Compound; Space group; System; Method; Remark; Result; experiment
BGaNP; Pmc2₁, orthorhombic; -; r2SCAN meta-GGA; -; theoretical band gap 0.77 eV; -
ordered In₀.₅Ga₀.₅Se; Cm, monoclinic; -; HSE06 hybrid DFT; -; "density 5.032 g/cm³; mean distance to the nearest neighbour 2.558 Å; lattice constant a 6.375 Å; lattice constant b 12.70 Å; lattice constant c 6.407 Å; β of the conventional cell 119.3 °"; -
NNiSn₃; Cmcm, orthorhombic; -; DFT (PBEsol); -; theoretical band gap 0.00 eV; -
Ag₂Ga₂GeO₆; C2/m, monoclinic; -; WC; -; volume 12.8 Å³/atom; -
HfS₄Se₆Ti₄; P3m1, trigonal; -2.4% strain applied along the [11̄00] axis; HSE06+D3(BJ); -; "density of states within about 0.4 eV of the Fermi level 0.168 states/eV per atom; energy relative to the unstrained cell 5.090 meV/atom; uniaxial stress, positive in tension -3.445 GPa"; -
GeS₂Sr; Pm, monoclinic; -; DFT (PBEsol); doubtful; static dielectric constant 25.2; -
MoTa₂V₃; R3̄m, rhombohedral; -; HSE06 hybrid DFT; -; density of states within about 0.2 eV of the Fermi level 0.260 states/eV per atom; -
BeNaAgSiSe4; I-4; -; RS-DDH; -; theoretical band gap 2.77 eV; -
α-O₄SnW; -; biaxial ε∥ = +1.5%, (001) plane; LAK; -; theoretical smallest direct gap 1.867 eV; unstrained O4SnW (β, cubic, P213): band gap 2.6 eV
F₁₄NbSr₂Ta; Pm, monoclinic; biaxial ε∥ = -1.5%, (001) plane; HSE06 hybrid DFT; -; theoretical smallest direct gap 7.012 eV; -
ordered Mg₀.₄Zn₀.₆S; R3m, rhombohedral; +1.12% shear, axes [11̄00] and [112̄0]; r²SCAN+D3(BJ); -; "energy relative to the unstrained cell 0.226 meV/atom; shear stress 0.317 GPa"; -
In₂Li₂SSe₄Zn; Cm, monoclinic; -; r2SCAN meta-GGA; -; mean distance from In to its 4 nearest neighbours 2.584 Å; -
MnSe₄Te₂W₂; P3m1, trigonal; -; r2SCAN meta-GGA; not the ground state; "density of states within about 0.2 eV of the Fermi level 0.149 states/eV per atom; spin polarisation near the Fermi level 56.56 %; largest spin moment on one atom 3.425 μB"; -
CaCu₂Se₄Si; I4̄2m, tetragonal; with the lattice vectors of CaCu₂SiS₄; evGW0@r²SCAN; doubtful: the k-mesh, or the interpolation on it, may be too coarse; theoretical smallest direct gap 2.028 eV; -
InSiTe3; P-31m; -; SevenNet-l3i5+D3(BJ) (machine-learned potential); -; volume 30.7 Å³/atom; -
RhCuAl2; P4/mmm; -; DFT-LDA; -; volume 12.8 Å³/atom; -